Calculated properties

HSE06 run on an O vacancy with added Cl near the interface of amorphous Al2O3 on amorphous In3GaZn2O8, 0.4 Å into the amorphous Al2O3 from interface 1 (remark: one site in one model; shallow levels aren't counted) finished: lowest-formation-energy charge state across the whole amorphous In3GaZn2O8 band gap = 1 e
harmonic transition-state theory on optB88-vdW//rev-vdW-DF2 run on *Al(N(CH3)2)2Br → *Al(N(CH3)2)2 + *Br on Al3Sc(111) (Al/Sc termination) (remark: the same calculation in rev-vdW-DF2 missed its lab check on barriers) finished: 200 °C forward rate constant, log10(k/s⁻¹) = 11.1, 300 °C forward rate constant, log10(k/s⁻¹) = 11.6, 400 °C forward rate constant, log10(k/s⁻¹) = 12.0, log10 of the reverse rate coefficient in s⁻¹ per surface site at 300 °C, for unit coverages of the reacting species = 9.5, log10 of the probability of reaction per surface impingement from the gas at 300 °C = 0.0
r2SCAN+rVV10//rev-vdW-DF2 run on reaction RuO4* → RuO3* + O* on Al-terminated RuAl(100) precovered with 6.5 CH3 per nm², 1.07 nm² cell (remark: the same calculation in rev-vdW-DF2 missed its lab check on clean surfaces' barriers; the barrier may be too high, as the path starts above the reactants' lowest state; the saddle has no imaginary mode on a rigid slab; the layer rearranges into a higher form than its reference, and a lower one may exist) finished: Ea,app (from the gas-phase reactant) = -5.87 eV, ΔETS relative to the clean surface (gas-phase reference for both) = 1.65 eV
harmonic transition-state theory on rev-vdW-DF2 run on bond scission of adsorbed CH3C(CH)CH2 that gives CH2C(CH)CH2* and H* on ruthenium (10-15) (remark: this method missed its lab check on barriers) finished: 200 °C forward rate constant, log10(k/s⁻¹) = 13.0, 300 °C forward rate constant, log10(k/s⁻¹) = 13.1, 400 °C forward rate constant, log10(k/s⁻¹) = 13.0, log10 of the reverse rate coefficient in s⁻¹ per surface site at 300 °C, for unit coverages of the reacting species = 6.6
r²SCAN run on OH/NH-terminated β-Si3N4(0001) (6.0 and 6.0 nm⁻², respectively), recoil ejection of N from the surface, kick along the outward normal to the N atom, which has 3 N-Si bonds to the surface and lies 1.18 Å below the highest atom, 1.50 nm² cell at 0 K finished: mean length of its N-Si bonds to the surface (before the kick) = 1.72 Å, atoms-in-molecules (AIM) charge on the kicked N before the impulse = -2.30 e, mean partial charge from Bader analysis on the silicon attached to it before momentum transfer = 3.11 e
transition-state theory on optB88-vdW//r2SCAN+rVV10 run on bare W(110) surface, reaction ZrCl4 → ZrCl3* + Cl*, 1.13 nm² cell, gas at 10 Pa (remark: r2SCAN+rVV10 missed its lab check on sticking probabilities; no saddle was found; the adsorbed molecule has a nearly broken bond; the product can fall back, so it assumes a further step that takes 1 s) finished: log10 of the net turnover frequency in s⁻¹ at 150 °C, neglecting competing reactions = -0.8, log10 of the net turnover frequency in s⁻¹ at 250 °C, neglecting competing reactions = -0.7, log10 of the net turnover frequency in s⁻¹ at 350 °C, neglecting competing reactions = -0.6, log10 of the net turnover frequency in s⁻¹ at 450 °C, neglecting competing reactions = -0.5
LC-ωPBE-D3(BJ)/SMD//B3LYP-D4 with no outer waters run on the aqueous conversion of [Ti(C2H5O2)(OH)3] (distorted trigonal bipyramidal, singlet, ligand bound by 1 alcohol O and 1 alcohol OH, protonated at coordinated alcohol O) to [Ti(C2H5O2)(OH)3(H2O)] (octahedral, singlet, ligand bound by 1 alcohol O and 1 alcohol OH, protonated at coordinated alcohol O), balanced by liquid water; ligand, in any protonation state: ethylene glycol (remark: not checked against measurements) finished: standard free energy change ΔG° at 25 °C = 21.1 kJ/mol
RPBE//r2SCAN+rVV10 run on Al(100) slab, initially bare, with O surface coverage of 9.4 atoms per square nanometre, removal of one surface atom as Al(g), 1.27 nm² cell (remark: not checked against measurements; a rebuilt layer, which a real surface needn't reach; an upper bound) finished: removal energy at the easiest site found, with any ligands taken from the surface = 4.15 eV
harmonic transition-state theory on r2SCAN+rVV10//rev-vdW-DF2 run on reaction Ni(CH2CHCH2)(Cp)* → Ni(Cp)* + CH2CHCH2* on Al/Ni-terminated NiAl(110) precovered with 2.1 CH2CHCH2 per nm², 0.94 nm² cell (remark: the same calculation in rev-vdW-DF2 missed its lab check on clean surfaces' barriers; DFT didn't follow the whole path; may be too fast, as any rise to the separated fragments isn't counted) finished: 200 °C forward rate constant, log10(k/s⁻¹) = 2.9, 300 °C forward rate constant, log10(k/s⁻¹) = 4.7, 400 °C forward rate constant, log10(k/s⁻¹) = 6.0, log10 of the reactive sticking probability at 300 °C, assuming no blocking by the layer = -6.2
rev-vdW-DF2//r2SCAN+rVV10 run on H-covered Si(001)-2×1, with its top three layers of Ge, reaction H* + H* → H2(g) (recombinative desorption; both atoms leave one Ge atom) with both atoms from the first of two neighbouring top atoms that aren't dimerised (GeH-H and GeH-H), 2.36 nm² cell (remark: not checked against measurements) finished: reaction energy ΔEr to the isolated products = 0.51 eV, ΔEr to the adsorbed product state, prior to desorption = 0.78 eV
CCSD(T)//ωB97X-D3(BJ) run on gas-phase DEA reaction GeHF2Cl + e⁻ → GeHF2 + Cl⁻ (remark: not checked against measurements) finished: thermodynamic threshold (T = 0 K) = 0.65 eV
ωB97M-V without VV10//ωB97X-D3(BJ) run on gaseous Mo(NH2)4, name: tetraamidomolybdenum (remark: not checked against measurements) finished: average static electronic dipole polarizability = 12.8 Å3
LAK ΔSCF on r2SCAN geometries run on amorphous In-Ga-Zn-O (In:Ga:Zn = 1:3:2), Zn atom (neighbours O at 1.92, 1.97 and 2.31 Å; H at 1.57 Å; nearest metal Zn at 2.93 Å; 1.57 Å from the defect) at an O vacancy holding one H (charge -1; as H on metal; the missing O was bonded to 1 In, 1 Ga and 1 Zn; nearest metals Zn at 1.8 Å, In at 2.3 Å, Ga at 2.8 Å, Zn at 3.2 Å and Ga at 3.5 Å) (remark: not checked against measurements; a learned potential made the glass; metals trap two of the electrons, and in HSE06 such forms are almost never as stable as charge +1; includes a lasting rearrangement of the glass; without the cell's charged background, about 0.2 eV higher per unit of positive charge) finished: XPS chemical shift ΔEb of the Zn 2p level relative to its mean in the defect-free film = 0.16 eV
ωB97X-D3(BJ) run on gaseous SnMe3(NMe2)⁻, doublet, anion of: (dimethylamido)trimethyltin (remark: the ion is at best metastable) finished: maximum bond angle θ(C-Sn-N) = 169 degrees
r2SCAN+rVV10 run on otherwise H-covered Si(001)-2×1, reaction Si2H6(g) → Si2H5* + H* (dissociative adsorption) at the two atoms of one dimer (bare Si and bare Si), 2.36 nm² cell finished: R(Si-Si) in the transition-state geometry, new bond = 2.86 Å, d(H–Si) at the TS (bond formed) = 1.60 Å, TS bond length of the Si–H bond that is cleaved = 1.72 Å, lower bound on the size of the imaginary frequency along the reaction coordinate at the TS = 126 cm-1
r²SCAN run on HfSiO4 (I41/amd), vacancy of Hf next to interstitial H, charge -3, atom: O with 1 Si at 1.59 Å and 1 Hf at 2.06 Å, 2.2 Å from the defect finished: net Bader charge on O in the ground state = -1.45 e, shift in the QTAIM atomic charge of O from its value in the defect-free crystal = 0.03 e
r²SCAN run on amorphous InGaZnO4 with a low mass density of 4.75 g cm⁻³, O atom (bonded to 2 In and 1 Ga; 2.71 Å from the defect) at an O vacancy (charge 0; the missing O was bonded to 2 In and 1 Ga; nearest metals In at 1.5 Å, Ga at 1.9 Å, Zn at 3.0 Å, In at 3.1 Å and Ga at 3.4 Å) (remark: not checked against measurements; a learned potential made the glass; includes a lasting rearrangement of the glass; with the core hole its sign may differ) finished: initial-state ΔBE(O 1s) vs. the O mean in the defect-free film = -0.10 eV, initial-state O 1s core-level binding energy shift relative to the same atom in the defect-free structure = 0.01 eV
r2SCAN+rVV10 run on supported Mo cluster (3 atoms) on clean TiO2(110) in the rutile structure, unreacted with the surface (remark: this method missed its lab check; depends on the slab's thickness) finished: energy of the heaped or upright form less the flat-lying form = 0.07 eV
r2SCAN-D4//ωB97X-D3(BJ) run on gas-phase dissociative ionization e⁻ + MgCp2 → MgCp + Cp⁺ + 2 e⁻ (remark: not checked against measurements) finished: thermodynamic threshold (T = 0 K) = 11.51 eV
dielectric-dependent range-separated hybrid r2SCAN run on Au on Pt's site beside a vacancy of Se in free-standing monolayer 1T-PtSe2 (remark: such values missed their lab check) finished: transition level ε(1+/0) measured from the VBM = 0.76 eV, transition level ε(1+/0) measured down from the CBM = 1.71 eV, ε(+1/0) vs. vacuum = -5.68 eV, transition level ε(0/1-) measured from the VBM = 1.53 eV, transition level ε(0/1-) measured down from the CBM = 0.95 eV, ε(0/-1) vs. vacuum = -4.91 eV
r2SCAN-D4//ωB97X-D3(BJ) run on the product complex of the gas-phase ligand exchange GaF3 + BH3 → GaHF2 + BH2F, singlet (remark: not checked against measurements) finished: enthalpy change from the free reactants at 298 K = -186.0 kJ/mol
harmonic transition-state theory on RPBE//rev-vdW-DF2 run on splitting of adsorbed CH into carbon and hydrogen adatoms on the (111) surface of iridium precovered with 7.8 CH per square nanometer, 1.03 nm² cell finished: 200 °C forward rate constant, log10(k/s⁻¹) = 0.0, 300 °C forward rate constant, log10(k/s⁻¹) = 2.4, 400 °C forward rate constant, log10(k/s⁻¹) = 4.0, log10 of the reverse rate coefficient in s⁻¹ per surface site at 300 °C, for unit coverages of the reacting species = 9.9
r2SCAN-D4//ωB97X-D3(BJ) run on the gas-phase dissociative electron attachment e⁻ + RhBr(CO) → Rh(CO)⁻ + Br (remark: not checked against measurements) finished: thermodynamic threshold (T = 0 K) = 1.61 eV
HSE06 (relaxed in HSE06) run on interstitial O2 in a-InGaZnO with In:Ga:Zn = 2:1:3 (remark: a learned potential made the glass; not checked against measurements, and a related check on crystals missed) finished: standard deviation of the (0/-2) charge transition level across sites adjacent to voids = 0.26 eV, standard deviation of the (0/-1) charge transition level across sites adjacent to voids = 0.32 eV, standard deviation of the (-1/-2) charge transition level across sites adjacent to voids = 0.37 eV
PBEsol run on hydroxylated m-HfO2(-111) surface (OH coverage: 2.3 nm⁻² terminal, 2.3 nm⁻² bridging), band of the bend of NH bonded to C and Hf (mixed with the bend of CH bonded to two C; C-C stretch of CH bonded to two C; the higher in wavenumber of 2 such; one mode per cell) at the reacting site after the step OH* + aniline → NHPh* + H2O, 1.3 nm² cell (remark: not checked against measurements; the product may have lower forms) finished: infrared band strength per cell for out-of-plane polarisation = 18 km/mol
rev-vdW-DF2 run on CH2CHC(O)CHCCHC adsorbate on Ni(111) finished: net Bader charge of the adsorbate = -1.32 e, ΔΦ (after minus before adsorption) at one adsorbate per 0.85 nm² = -0.69 eV, wavenumber of the stiffest harmonic adsorbate mode = 3042 cm-1
ωB97M-V//r2SCAN+rVV10 run on SiH4 adsorbate on a bare α-MoO3(010) slab, coverage 0.77 per nm², intact (remark: not checked against measurements; at best metastable, as a reacted form is lower in r2SCAN+rVV10) finished: binding energy to the surface (negative if bound) = -0.22 eV
r²SCAN run on amorphous Ga-Zn-O with Ga:Zn = 5:1, O atom (bonded to 2 Ga and 2 Zn; 3.25 Å from the defect) at interstitial H (charge +1; as a hydroxyl; nearest metals Ga at 2.5 Å, Zn at 2.6 Å, Ga at 2.8 Å, Ga at 3.4 Å and Zn at 3.5 Å) (remark: not checked against measurements; a learned potential made the glass; includes a lasting rearrangement of the glass; without the cell's charged background, about 0.2 eV higher per unit of positive charge; with the core hole its sign may differ) finished: initial-state ΔBE(O 1s) vs. the O mean in the defect-free film = 0.19 eV, initial-state O 1s core-level binding energy shift relative to the same atom in the defect-free structure = -0.26 eV
r2SCAN+rVV10 run on monoclinic P21/c phase of HfO2 with 6.25 cat.% Si and an uncompensated O-vacancy site fraction of 3.12%, stress-free, one quasi-random Hf30Si2O62 cell (remark: not checked against measurements) finished: minimum pseudocubic lattice parameter = 5.091 Å, pseudocubic lattice parameter bpc, with apc ≤ bpc ≤ cpc = 5.117 Å, pseudocubic long-axis length = 5.300 Å
HSE06 ΔSCF run on orthorhombic Hf0.5Zr0.5O2(100) on amorphous SiO2, Zr atom (bonded to 6 O at 2.04 to 2.36 Å; 2.1 Å from the defect's centre; 6.3 Å into the orthorhombic Hf0.5Zr0.5O2 from the interface) at an O vacancy (charge 0; 5.7 Å into the orthorhombic Hf0.5Zr0.5O2 from the interface) in a stack (remark: atoms' shifts narrowly missed their lab check; one small model of the interface; the alloy is an ordered stand-in) finished: core-level Zr 3d binding-energy shift (relative to the mean line inside the orthorhombic Hf0.5Zr0.5O2 without the defect) = -1.01 eV
PBE0-D3(BJ) run on gaseous [Mo(NH2)5]2 (remark: a ground state's spin is unsure) finished: permanent dipole moment = 0.80 D, E(HOMO) = -5.87 eV, calculated frontier orbital energy gap = 4.11 eV, zero-point vibrational energy (ZPVE) = 679.7 kJ/mol, standard-state entropy at 298 K = 622 J/(mol K), calculated harmonic wavenumber of the strongest IR absorption band = 686 cm-1
r2SCAN-D4/SMD//B3LYP-D4 run on aqueous-phase Ge–H bond breaking by F⁻ attack on a GeH(GeH3)2–H cluster representing germanium, 4 further explicit waters, etchant at 1 mol/L, direct path with no adduct (remark: this method missed its lab check; the change with temperature is unreliable; ωB97M-V's barriers for Ge and SiGe are far above those from measured etch rates) finished: lg(k/s⁻¹) per bond from Eyring theory at 80 °C and c(etchant) = 1 mol/L = -11.0